Computed values

When HfCd8Zn7Si16P32 (No. 82) is calculated with r2SCAN, the E_f is -0.32 eV atom⁻¹.